First-principles data

formula  symmetry  case  theory  remark  result
gaseous IrH2(C2H4)(acac)  -  acac: acetylacetonate  ωB97X-D3(BJ)  -  electric dipole magnitude 2.76 D
amorphous In-Ga-O with In:Ga = 1:2  -  nearest metal to an H on metal at interstitial H (charge -1)  HSE06 on r²SCAN geometries  such values missed their lab check; a learned potential made the glass; some sites include a lasting rearrangement of the glass; most sites probably have a lower form  mean absolute ⁷¹Ga quadrupolar coupling constant C_Q over 4 sites where that atom is Ga 20.9 MHz; ⁷¹Ga QCC magnitude (C_Q), min. of 4 sites where the metal is Ga 10.7 MHz; absolute ⁷¹Ga C_Q (highest of 4 sites where that metal is Ga) 30.4 MHz; std. dev. (1σ) of abs(C_Q) for ⁷¹Ga over 4 sites where the atom is Ga 8.8 MHz
Si  -  substitutional Au (Au_Si), charge 0, spin 1/2, about C1 symmetry, nucleus: Au with 4 Si at 2.38 to 2.44 Å, part of the defect, 2.44 Å from the atom with the most spin  DD-PBE0 on HSE06 geometries  transition-metal guests' couplings missed their lab check; not the lowest state that a search found; the ground state is unsure; the orbital term is left out, and may be large  isotropic part of the ¹⁹⁷Au hyperfine tensor -30.3 MHz; gold-197 anisotropic hf parameter b (A∥ = a + 2b) -13.2 MHz
splitting of chemisorbed CNH into adsorbed CN and a hydrogen adatom on Si-terminated WSi₂(112) with the tetragonal structure  -  -  optB88-vdW//rev-vdW-DF2  the same calculation in rev-vdW-DF2 missed its lab check; the surface itself rearranges  reaction barrier measured from the adsorbed reactant 1.06 eV
the reaction HCl* → Cl* + H* on Si-terminated TiSi(210) (axes b < c < a)  -  -  rev-vdW-DF2  the saddle is mainly another motion than the bond's breaking  d_TS(Cl-H), breaking bond 1.31 Å; modulus of the imaginary harmonic frequency of the transition structure on a rigid slab 160 1/cm; Q_ads^TS (Bader, net) -0.03 e; zero-point vibrational energy correction to the forward reaction barrier -0.03 eV
InGaZnO₄ (amorphous)  -  O atom (bonded to 1 In, 1 Ga and 1 Zn; 3.76 Å from the defect) at interstitial H (charge -1; as a hydroxyl; nearest metals Zn at 2.5 Å, Ga at 2.7 Å, Zn at 2.7 Å, In at 2.8 Å and Zn at 2.8 Å)  HSE06 on r²SCAN geometries  such values missed their lab check; a learned potential made the glass; metals trap two of the electrons, and in HSE06 such forms are almost never as stable as charge +1; includes a lasting rearrangement of the glass  C_Q(¹⁷O) 5.94 MHz
gaseous YH2⁻  -  singlet, anion of: yttrium dihydride  PBE0-D3(BJ)//ωB97X-D3(BJ)  -  relative electronic energy of the triplet (singlet = 0) 0.24 eV
gas-phase dissociative electron attachment e⁻ + Si(tBu)Cl3 → SiCl3⁻ + tBu  -  -  r²SCAN-D4//ωB97X-D3(BJ)  not checked against measurements  thermodynamic threshold (T = 0 K) 0.54 eV
amorphous HfO₂ with 6.7×10¹⁴ OH/cm²  -  reaction O-H* + HfCl4 → O-HfCl3* + HCl at a full inhibitor layer of benzenethiol (bound by PhSH + OH* → C6H5S* + H2O; 4.2 per nm²), less one molecule per cell,, surface cell area 1.19 nm², p = 10 Pa  transition-state theory on rev-vdW-DF2//r²SCAN+rVV10  not checked against measurements; a higher saddle may lie on the way; no saddle was found; one patch of a glass that a learned potential made; the products lie above the transition state; with estimated vibrations  log10 of the net turnover frequency in s⁻¹ at 150 °C, neglecting competing reactions -4.5; log10 of the net turnover frequency in s⁻¹ at 250 °C, neglecting competing reactions -3.3; log10 of the net turnover frequency in s⁻¹ at 350 °C, neglecting competing reactions -2.4
beta-Si₃N₄  -  substitutional B impurity at the Si site neighboring a substitutional C impurity at the N site (B_Si–C_N), charge -1, spin 1/2, on the N site with 3 Si at a mean 1.73 Å, about Cs symmetry, nucleus: N with 1 B at 1.62 Å and 2 Si at 1.71 to 1.72 Å, 2.65 Å from the atom with the most spin, mean of 2 alike  PBEsol on HSE06 geometries  -  isotropic part of the nitrogen-14 hyperfine tensor 7.02 MHz; nitrogen-14 anisotropic hyperfine parameter (A∥ − a)/2 1.27 MHz; ¹⁴N nuclear quadrupole coupling constant -2.32 MHz; site spin magnetisation (Voronoi-cell integration) 0.023 electrons
amorphous phase of Ta₂O₅  -  reaction Ta-O + H2O → Ta-OH + H-O of one molecule with one Ta-O bond, one scissile bond of 1.85 Å selected for a low-lying transition state, with 5 O around the target Ta and 2 Ta around the leaving O, whose other bond is at 134° to it  r²SCAN+rVV10  this method missed its lab check on reaction energies; a learned potential made the glass; other bonds change too; the search is unsure in glasses with a metal; the attacked bond doesn't fully break  Δ_rG at 25 °C and gas partial pressures of 1 bar each -0.33 eV; Δ_rG at 400 °C and gas partial pressures of 1 bar each 0.31 eV; Δ_rG at 900 °C and gas partial pressures of 1 bar each 1.12 eV
Al1 N1  P6₃mc  ordered alloy formed by replacing 1 out of every 8 Al atoms with Mn, wurtzite, charge-neutral Al₇MnN₈ supercell, space group P3m1  DFT-r2SCAN  -  average lattice parameter a referred to the host unit cell 3.132 Å; average lattice parameter c referred to the host unit cell 4.975 Å; Mn magnetic moment 3.59 μB; volume difference from the pure host crystal per manganese atom 2.9 Å³
Au  Fm-3m  Nb on Au's site  DFT-r2SCAN  the same calculation in PBEsol missed its lab check  relaxation volume 0.6 Å³; biaxial strain coefficient of the formation energy, (111) plane, tensile strain positive -3 meV/%; strain derivative of the defect formation energy under uniaxial tension along [100] 0 meV/%
gas-phase ion-pair formation e⁻ + Zr(vinyl)(OMe)3 → Zr(OMe)3⁺ + C2H3⁻ + e⁻  -  -  r²SCAN-D4//ωB97X-D3(BJ)  not checked against measurements  thermodynamic threshold (T = 0 K) 8.58 eV
free-standing (100) slab of monoclinic (P21/c) ZrO₂ with 6 cation layers  -  28 Å² surface cell, 1 × (one O swapped for 2 F) on each of the top and bottom faces  r²SCAN+rVV10  not checked against measurements  average surface M–O_4c bond length 2.22 Å; mean Bader charge q_B of μ_4-O at the surface -1.37 e
Cu(111) under a methylated silica monolayer that faces it with 4 metal-bound oxygens per Si8O12 cell  -  low-k insulator, modelled  rev-vdW-DF2  not checked against measurements; an idealized interface  energy gained as the hydroxylated monolayer bonds to the metal and releases H2 (positive if favorable) 0.168 J/m²
pyridine adsorbed on bare RuAl(110)  -  non-dissociative adsorption, θ = 1.00 nm⁻²  r²SCAN+rVV10  -  closest bonding distance of adsorbate C to surface Ru 2.17 Å; closest bonding distance of adsorbate N to surface Ru 2.19 Å; closest bonding distance of adsorbate C to surface Al 2.17 Å; closest bonding distance of adsorbate N to surface Al 2.10 Å; closest bonding distance of adsorbate H to surface Ru 2.01 Å; largest C-N bond length change upon adsorption 0.109 Å
BH₂OC(CH₃)(CHC(CH₃)(O)) on Ru(10-11)  -  -  rev-vdW-DF2  this method missed its lab check on binding energies; some starts fell apart, so it may be short-lived  free energy of adsorption with harmonic vibrational contributions at 200 °C and 10 Pa -1.59 eV; free energy of adsorption with harmonic vibrational contributions at 300 °C and 10 Pa -1.29 eV; free energy of adsorption with harmonic vibrational contributions at 400 °C and 10 Pa -0.99 eV
gas-phase dissociation n-C5H12 → CH3CH2CHCH2CH3 + H  -  parent molecule: pentane  B2GP-PLYP-D3(BJ)//ωB97X-D3(BJ)  not checked against measurements  bond dissociation energy at 0 K 4.08 eV
nitrogen vacancy (V_N) close to the interface between amorphous Al₂O₃ and amorphous Si₃N₄  -  site in the amorphous Si₃N₄ film, 0.2 Å off interface 2, bonds to 2 aluminum and 2 silicon  DFT-HSE06  one site in one model; this method missed its lab check  isotropic HFCC (29Si) of the atom with the largest spin population, charge state 0 -571.7 MHz
S-for-Si substitution at the coherent TiSi₂(C54)(001)/O-terminated SiO₂(α-quartz)(0001) interface  -  1 solute per 0.59 nm², 1:1 surface-cell coincidence, twist 0.1°, SiO₂ strain -2.9% and -3.4%, axes set so that a < b < c  DFT-r2SCAN  this method missed its lab check; an idealized interface, with no sites tried inside the SiO2; the host has moments that may be an artifact; the conductor would break within itself first; the fracture surfaces are metastable; the bare oxygen-rich face may have a lower form  Rice-Wang embrittlement energy per solute atom, signed negative for embrittlers and positive for cohesion enhancers, solute ending up on the TiSi₂ fracture surface -1.63 eV; ΔW_sep (solute on the TiSi₂ fracture surface) -0.44 J m⁻²
Al(C2H5)3 adsorbed on Al-terminated θ-CuAl2(001) precovered with 15.7 Al per nm²  -  in-plane cell area 1.46 nm²  rev-vdW-DF2  -  Bader charge on the adsorbate (net) -0.29 e; ΔWF on adsorption -0.26 eV; highest harmonic vibrational frequency of the adsorbate 3010 1/cm
an isolated pair of neutral Co and Sb atoms  -  lowest electronic state found, head-on collision, by centre-of-mass energy  scalar-relativistic ωB97M-V  not checked against measurements  r_min at 1000 eV 0.619 Å; r_min at 3000 eV 0.446 Å
loss of one O atom from adsorbed CO₂ to the Mo(111) surface, leaving CO* and O*  -  -  harmonic transition-state theory on RPBE//rev-vdW-DF2  -  log10 of the rate constant of the forward reaction in s⁻¹ at 200 °C 3.7; log10 of the rate constant of the forward reaction in s⁻¹ at 300 °C 5.4; log10 of the rate constant of the forward reaction in s⁻¹ at 400 °C 6.5; log10 of the site-normalized backward rate constant in s⁻¹ at unit coverages, 300 °C 2.5; log10 of the reactive sticking probability at 300 °C -0.2